monoclinic Cr2 S1 Se2 (C2/m); r²SCAN; density: 4.99 g/cm³; energy above competing phases: 47 meV/atom; cohesive energy: 3.85 eV/atom
LiCl (Pm-3m); r²SCAN+rVV10; density: 2.05 g/cm³; energy above competing phases: 306 meV/atom; cohesive energy: 3.29 eV/atom [lab value: LiCl (Fm-3m): cohesive energy 689.66 kJ/mol (298.15 K, atomisation enthalpy at 298 K); LiCl (rock-salt, Fm-3m): density 2.07 g/cm³]
tetragonal C2 Ir1 Th2 (I4/mmm); vdW-DF3-opt2; density: 12.60 g/cm³; energy above competing phases: 105 meV/atom; states at Fermi level: 1.03 per eV per atom
triclinic Br2 Cl4 Ti1 (P1); r²SCAN+rVV10; density: 2.67 g/cm³; energy above competing phases: 32 meV/atom; cohesive energy: 3.19 eV/atom
tetragonal Ba2 Cl6 Sr1 (I4/mmm); r²SCAN+rVV10; density: 3.44 g/cm³; energy above competing phases: 25 meV/atom; cohesive energy: 4.56 eV/atom
tetragonal Na2 Pd1 Sn3 (P4/mmm); r²SCAN+rVV10; density: 6.12 g/cm³; energy above competing phases: 54 meV/atom; cohesive energy: 3.17 eV/atom; states at Fermi level: 0.31 per eV per atom
tetragonal Li1 Sn2 (P4/mmm); r²SCAN; density: 5.87 g/cm³; energy above competing phases: 33 meV/atom; cohesive energy: 2.89 eV/atom; states at Fermi level: 0.36 per eV per atom
löllingite-type RuAs2; r²SCAN+rVV10; density: 8.31 g/cm³; energy above competing phases: -143 meV/atom; cohesive energy: 4.74 eV/atom [lab value: density 8.25 g/cm³ (anduoite (marcasite type))]
hexagonal Cu1 Li1 S1 (P63/mmc); r²SCAN+rVV10; density: 3.92 g/cm³; energy above competing phases: 78 meV/atom; cohesive energy: 3.73 eV/atom
CaIn8 (Fmmm); r²SCAN; density: 6.69 g/cm³; cohesive energy: 2.53 eV/atom; states at Fermi level: 0.42 per eV per atom
NaCoC4O4 (P-43m); r²SCAN; density: 1.53 g/cm³; energy above competing phases: 319 meV/atom; cohesive energy: 5.59 eV/atom
trigonal Ge1 I2 La2 (P-3m1); r²SCAN+rVV10; density: 5.33 g/cm³; cohesive energy: 4.57 eV/atom
perovskite RbCaH3; r²SCAN+rVV10; density: 2.36 g/cm³; energy above competing phases: 13 meV/atom; cohesive energy: 2.53 eV/atom
monoclinic Ge2 Pb1 S3 (P21/c); r²SCAN+rVV10; density: 5.39 g/cm³; energy above competing phases: 37 meV/atom; cohesive energy: 3.83 eV/atom
tetragonal Nb1 O6 Sr2 Ti1 (I4/m); r²SCAN; density: 5.47 g/cm³; energy above competing phases: -5 meV/atom; cohesive energy: 6.47 eV/atom; states at Fermi level: 0.22 per eV per atom
ThGeTe (I4/mmm); r²SCAN; density: 8.71 g/cm³; cohesive energy: 5.16 eV/atom; states at Fermi level: 0.20 per eV per atom [lab value: ThGeTe (tetragonal): density 8.97 g/cm³ (powder, X-ray density)]
cubic Cs2 F6 Hf1 (Fm-3m); r²SCAN; density: 4.73 g/cm³; cohesive energy: 5.13 eV/atom
hexagonal Al1 Ni1 Zr1 (P-62m); LDA; density: 6.46 g/cm³; states at Fermi level: 0.41 per eV per atom
tetragonal B2 Be1 Ca1 O5 (I-4); r²SCAN; density: 1.98 g/cm³; energy above competing phases: 249 meV/atom; cohesive energy: 6.30 eV/atom
triclinic Mo1 O6 Te1 (P1), spin-unpolarized; r²SCAN; density: 5.51 g/cm³; cohesive energy: 4.60 eV/atom
LiGe2N3 (Cmc21); r²SCAN; density: 4.90 g/cm³; energy above competing phases: 39 meV/atom; cohesive energy: 4.36 eV/atom
rhombohedral Bi1 Pb1 Sc1 Th1 (R3m); r²SCAN; density: 9.38 g/cm³; cohesive energy: 4.41 eV/atom; states at Fermi level: 0.195 per eV per atom
trigonal Li2 N2 Zr1 (P-3m1); r²SCAN+rVV10; density: 4.40 g/cm³; energy above competing phases: -116 meV/atom; cohesive energy: 5.12 eV/atom
tetragonal Cu1 Ge1 In1 Pd4 (P4/mmm); r²SCAN; density: 10.21 g/cm³; cohesive energy: 4.25 eV/atom; states at Fermi level: 0.194 per eV per atom
cubic Ir2 Te4 Zn1 (Fd-3m); r²SCAN+rVV10; density: 9.09 g/cm³; energy above competing phases: 48 meV/atom; cohesive energy: 4.17 eV/atom
PtS-type PtO; GGA-PBE; density: 13.23 g/cm³; energy above competing phases: 155 meV/atom; cohesive energy: 4.57 eV/atom; states at Fermi level: 0.25 per eV per atom [lab value: density 14.1 g/cm³]
trigonal In7 K2 (P-3m1); r²SCAN; density: 5.48 g/cm³; energy above competing phases: 50 meV/atom; cohesive energy: 2.26 eV/atom; states at Fermi level: 0.46 per eV per atom
TaNbRe2 (Fm-3m); r²SCAN; density: 16.55 g/cm³; energy above competing phases: 1 meV/atom; cohesive energy: 7.80 eV/atom; states at Fermi level: 0.23 per eV per atom
orthorhombic Ag1 Li3 S2 (Ibam); r²SCAN+rVV10; density: 3.14 g/cm³; cohesive energy: 3.51 eV/atom
hexagonal S2 Sb1 Ta1 (P-6m2); r²SCAN; density: 7.30 g/cm³; energy above competing phases: 60 meV/atom; cohesive energy: 4.94 eV/atom; states at Fermi level: 0.21 per eV per atom
tetragonal Te7 Tl9 (I4/m); r²SCAN+rVV10; density: 8.72 g/cm³; energy above competing phases: 33 meV/atom; cohesive energy: 2.69 eV/atom; states at Fermi level: 0.18 per eV per atom
monoclinic S3 Zr1 (P21/m); r²SCAN+rVV10; density: 3.72 g/cm³; energy above competing phases: -92 meV/atom; cohesive energy: 5.24 eV/atom [lab value: density 3.66 g/cm³ (monoclinic, 298 K)]